First-principles data

Q: What does PBEsol + Boltzmann transport give for fluorite PtAl2(110) with 16.2 O atoms per nm², deposited at random and annealed (mean value from 2 model surfaces, 148 Å² per periodic surface cell) (remark: the same calculation in r2SCAN missed its lab check on pure metals)?
A: The surface diffuseness 1 − p (0 = fully specular) is 0.858, the dρ/d(1/t) per surface in the thick-film limit, averaged over transport directions is 12.44 μΩ cm nm, the Δρ·d per surface, thick-film limit, I ∥ [1-10] is 11.91 μΩ cm nm and the Δρ·d per surface, thick-film limit, I ∥ [001] is 12.97 μΩ cm nm.